DFT results

At the DFT-r2SCAN level, CaNi<sub>2</sub>Si<sub>2</sub> [I4/mmm] shows a shear modulus of 63 GPa and an elastic modulus of 159 GPa.